DFT results

[ωB97M-V/SMD//B3LYP-D4 with no outer waters] [Ge(C6H5O)(OH)3(H2O)] (solvent: water), trigonal bipyramidal, singlet, ligand bound by 1 phenolic O; ligand, in any protonation state: phenolate: Wiberg bond order from Ge to the ligand's phenolic O = 0.62, lowest Wiberg bond order from Ge to hydroxide = 0.75, highest Wiberg bond order from Ge to hydroxide = 0.76, Wiberg bond order from Ge to water = 0.25
[ωB97M-V/SMD//B3LYP-D4 with no outer waters] Ge(C7H4O3)(OH)4²⁻ (aq), octahedral, singlet, ligand bound by 1 carboxyl O and 1 phenolic O; ligand, in any protonation state: salicylate: Wiberg bond order from Ge to the ligand's phenolic O = 0.45, Wiberg bond order from Ge to the ligand's carboxyl O = 0.42, lowest Wiberg bond order from Ge to hydroxide = 0.57, highest Wiberg bond order from Ge to hydroxide = 0.59